{"formula": "bare TiN(100)", "case": "O atom (bonded to C, and to Ti of the surface; accepting an H bond from O) of intact adsorbed acetylacetone (enol), coverage 0.86 per nm²", "xc": "r²SCAN+rVV10", "d_O-C [Å]": 1.35, "adsorbate–surface O–Ti bond length [Å]": 2.00, "r(H···A) as hydrogen-bond acceptor from O–H [Å]": 1.73, "vertical offset Δz from the highest non-H atom of the pre-adsorption surface [Å]": 2.0}
{"formula": "amorphous SiO2 surface with Si-CH3 species at an areal density of 4.1 nm⁻²", "case": "O atom (in C5H10O2; bonded to C, and to Si of the surface) of reacted tBuCOOH (turned into C6H13O2 (with CH3 from the slab, on Si)), θ = 0.69 nm⁻²", "xc": "r²SCAN+rVV10", "remark": "one small patch, and a learned potential made the glass; other products may be lower", "d_O-C [Å]": 1.43, "adsorbate–surface O–Si bond length [Å]": 1.63, "vertical offset Δz from the highest non-H atom of the pre-adsorption surface [Å]": -0.9}
{"formula": "hydroxylated α-Al2O3(0001) surface with 15.3 bridging OH groups per nm²", "case": "O atom (bonded to C and Hf; accepting an H bond from O; one of 4 alike) of intact adsorbed Hf(OEt)4, θ = 0.73 nm⁻²", "xc": "r²SCAN+rVV10", "d_O-C [Å]": 1.41, "d_O-Hf [Å]": 1.97, "r(H···A) as hydrogen-bond acceptor from O–H [Å]": 1.84, "vertical offset Δz from the highest non-H atom of the pre-adsorption surface [Å]": 2.3}
{"formula": "clean NiAl(110)", "case": "O atom (bonded to C, and to Al of the surface) of intact adsorbed HCOOH, θ = 1.08 nm⁻²", "xc": "r²SCAN+rVV10", "d_O-C [Å]": 1.35, "adsorbate–surface O–Al bond length [Å]": 1.80, "vertical offset Δz from the highest non-H atom of the pre-adsorption surface [Å]": 1.8}
{"formula": "Si(100)-(2×1), with one OH and one H on each dimer, and every OH on the same side of the row", "case": "O atom (in C5H2F6O2; bonded to C, and to Si of the surface; accepting an H bond from O) of reacted hexafluoroacetylacetone (enol) (inserted into a surface Si-Si bond), coverage 0.85 per nm²", "xc": "r²SCAN+rVV10", "remark": "other products may be lower", "d_O-C [Å]": 1.43, "adsorbate–surface O–Si bond length [Å]": 1.67, "r(H···A) as hydrogen-bond acceptor from O–H [Å]": 1.80, "vertical offset Δz from the highest non-H atom of the pre-adsorption surface [Å]": -0.2}
{"formula": "monoclinic HfO2(-111) hydroxylated to 2.3 bridged and 2.3 terminal OH groups/nm²", "case": "O atom (in C3H9HfO3; bonded to C and Hf, and to Hf of the surface; one of 2 alike) of the adsorbed product of the step O-H* + Hf(OMe)4 → O-Hf(OMe)3* + MeOH, θ = 0.76 nm⁻²", "xc": "r²SCAN+rVV10", "remark": "the product may have lower forms", "d_O-C [Å]": 1.43, "d_O-Hf [Å]": 2.05, "adsorbate–surface O–Hf bond length [Å]": 2.24, "vertical offset Δz from the highest non-H atom of the pre-adsorption surface [Å]": 0.4}
{"formula": "half-monolayer (2×1) phase of O in triply coordinated sites on Mo(110)", "case": "O atom (bonded to C, and to 2 Mo of the surface) of intact adsorbed acetic acid, θ = 0.89 nm⁻²", "xc": "r²SCAN+rVV10", "d_O-C [Å]": 1.26, "smallest r(O–Mo) to a substrate atom [Å]": 2.18, "length of the longest bond from oxygen to surface molybdenum [Å]": 2.31, "vertical offset Δz from the highest non-H atom of the pre-adsorption surface [Å]": 0.7}
{"formula": "clean NiSi(010) slab (Miller indices referred to the Pnma cell with b shortest)", "case": "O atom (bonded to C, and to Si of the surface) of intact adsorbed acetic acid, θ = 0.89 nm⁻²", "xc": "r²SCAN+rVV10", "remark": "the thin slab distorts; the surface is metastable, as it has a lower form; at best metastable, as a reacted form is lower", "d_O-C [Å]": 1.40, "adsorbate–surface O–Si bond length [Å]": 1.68, "vertical offset Δz from the highest non-H atom of the pre-adsorption surface [Å]": 1.5}
{"formula": "bare Rh(111) surface", "case": "O atom (bonded to C, and to Rh of the surface) of intact adsorbed CF3COOH, θ = 1.01 nm⁻²", "xc": "r²SCAN+rVV10", "d_O-C [Å]": 1.32, "adsorbate–surface O–Rh bond length [Å]": 2.05, "vertical offset Δz from the highest non-H atom of the pre-adsorption surface [Å]": 2.0}
{"formula": "4H-SiC", "sg": "P63mc, hexagonal", "case": "defect pair of P at the Si position and the O interstitial, 4H structure, charge state +1, defect point group C1", "xc": "RPBE at r²SCAN's lattice", "remark": "the defect has a further local mode, which wasn't calculated", "oxygen–carbon bond distance in the defect center [Å]": 1.401, "average P–C bond length over 4 bonds to the defect P [Å]": 1.805}
{"formula": "bare W(110) surface", "case": "O atom (bonded to C, and to W of the surface; accepting an H bond from O) of intact adsorbed acetylacetone (enol), θ = 0.88 nm⁻²", "xc": "r²SCAN+rVV10", "d_O-C [Å]": 1.39, "adsorbate–surface O–W bond length [Å]": 2.01, "r(H···A) as hydrogen-bond acceptor from O–H [Å]": 1.65, "vertical offset Δz from the highest non-H atom of the pre-adsorption surface [Å]": 2.1}
{"formula": "β-Si3N4(0001) surface with 6.0 NH2 and 6.0 NH groups per nm²", "case": "O atom (in C2H4O; bonded to C, and to Si of the surface; accepting an H bond from N) of reacted MeCHO (turned into C2H6NO (with NH2 from the slab, on Si)), θ = 0.67 nm⁻²", "xc": "r²SCAN+rVV10", "remark": "other products may be lower", "d_O-C [Å]": 1.44, "adsorbate–surface O–Si bond length [Å]": 1.65, "r(H···A) as hydrogen-bond acceptor from N–H [Å]": 2.22, "vertical offset Δz from the highest non-H atom of the pre-adsorption surface [Å]": -0.1}
{"formula": "bare amorphous InGaZnO4", "case": "O atom (in C2H5O; bonded to C, and to 2 Zn of the surface) of reacted Si(OEt)4 (split into C6H15O3Si (on O and Zn) and C2H5O (on Zn)), coverage 0.86 per nm²", "xc": "r²SCAN+rVV10", "remark": "one small patch, and a learned potential made the glass; other products may be lower", "d_O-C [Å]": 1.43, "smallest r(O–Zn) to a substrate atom [Å]": 1.92, "length of the longest bond from oxygen to surface zinc [Å]": 1.93, "vertical offset Δz from the highest non-H atom of the pre-adsorption surface [Å]": 0.1}
{"formula": "bare Ru(0001) surface", "case": "O atom (in C9H10O3Ru; bonded to C and Ru) of reacted tricarbonyl(2,3-dimethylbutadiene)ruthenium (split into C8H10O2Ru (on Ru) and CO (on Ru)), θ = 0.99 nm⁻²", "xc": "r²SCAN+rVV10", "remark": "other products may be lower", "d_O-C [Å]": 1.24, "d_O-Ru [Å]": 2.30, "vertical offset Δz from the highest non-H atom of the pre-adsorption surface [Å]": 2.5}
{"formula": "(100)-oriented Si0.5Ge0.5 in the 2×1 dimer reconstruction with one chemisorbed H at every dimer atom", "case": "O atom (in C2H2F3O2; bonded to C, and to Si of the surface) of reacted CF3COOH (turned into C2H2F3O2 (with H from the slab, on Si)), θ = 0.82 nm⁻²", "xc": "r²SCAN+rVV10", "remark": "one random arrangement of the alloy; other products may be lower", "d_O-C [Å]": 1.39, "adsorbate–surface O–Si bond length [Å]": 1.68, "vertical offset Δz from the highest non-H atom of the pre-adsorption surface [Å]": 1.5}